Simulation summary

Within DFT (PBEsol), the band of the Si-H stretch of SiH bonded to Ge and two Si (one mode per cell) at the reacting site before the step GeH3* → GeH* + H2(g) (at two bonded surface atoms (Ge-GeH3 and Ge-H)) on otherwise H-saturated Si(110) surface (1.3 nm² surface cell) (remark: not checked against measurements; rough, from few k-points) is found to have a total in-plane IR intensity per cell (both components added) of 60 km/mol. An O atom (bonded to 1 In, 2 Ga and 1 Zn at 1.84 to 2.24 Å) in amorphous 2:2:1 indium-gallium-zinc oxide (non-defective cell, melt-quench realization 8) was studied in HSE06 on r2SCAN geometries (remark: such values missed their lab check; a learned potential made the glass), where its ¹⁷O quadrupolar coupling constant C_Q equals -3.26 MHz. aqueous-phase rupture of the Si–O linkage by H<sub>3</sub>PO<sub>4</sub> in Si(OH)<sub>3</sub>-OAs(OH)<sub>2</sub> (a cluster mimicking oxide doped with arsenic) (3 additional explicit water molecules, 1 M etchant, associative mechanism) was studied in B3LYP-D4/C-PCM (remark: this method missed its lab check), where its Gibbs free energy at 25 °C of the upper point relative to the lower point (points taken from the ωB97M-V barrier) equals 55.0 kJ/mol. CH<sub>3</sub>NCH* dissociation into CH<sub>3</sub>N* and CH* on the Al-terminated θ-CuAl<sub>2</sub>(001) surface was studied in optB88-vdW//rev-vdW-DF2 (remark: the same calculation in rev-vdW-DF2 missed its lab check), where its energy barrier for the surface reaction from the adsorbed initial state equals 1.01 eV. Within r2SCAN+rVV10, a surface O atom (bonded to H and Si, and to Ti of the adsorbate; donating an H bond to O; 0.6 Å below the adsorbate-free surface's top heavy atom) beside intact adsorbed TiF4 on amorphous SiO2 with 4.1 OH per nm² (coverage 0.69 per nm²) (remark: one small patch, and a learned potential made the glass; the surface is metastable, as it has a lower form) is found to have a d_O-H of 0.99 Å, a d_O-Si of 1.63 Å, a surface–adsorbate O–Ti bond length of 2.27 Å and a donated H-bond length (H···O) of 1.62 Å. SiBr<sub>3</sub>Cl adsorbed on tetragonal MoSi<sub>2</sub>(110) with mixed Mo/Si termination was studied in r2SCAN+rVV10//rev-vdW-DF2 (remark: the same calculation in rev-vdW-DF2 missed its lab check on binding energies), where its adsorption free energy in the harmonic approximation at 200 °C and 10 Pa equals -1.01 eV, its adsorption free energy in the harmonic approximation at 300 °C and 10 Pa equals -0.75 eV and its adsorption free energy in the harmonic approximation at 400 °C and 10 Pa equals -0.50 eV. The point defect C<sub>Be</sub> in wurtzite beryllia was studied in r2SCAN with HSE06 band edges (remark: the host's gap may be too narrow), where its (2+/0) transition level above the valence band equals 5.01 eV, its (2+/0) transition level below the conduction band equals 4.55 eV, its (0/2-) transition level above the valence band equals 5.98 eV and its (0/2-) transition level below the conduction band equals 3.59 eV. One Xe atom in OSG (SiCOH) with one methyl group per Si atom (modeled as Si<sub>22</sub>C<sub>22</sub>O<sub>33</sub>H<sub>66</sub>) (solute at rest in its lowest-energy site in one amorphous cell, centred 2.66 Å from the nearest atom of the solute-free host, minimum solute–host separation r(Xe–H) = 2.84 Å) was studied in r2SCAN+rVV10 (remark: the glass is a bond-switching model), where its Bader atomic charge Q(Xe) equals 0.04 e, its maximum displacement d<sub>max</sub> of any glass atom equals 0.52 Å and its glass strain energy equals 0.09 eV.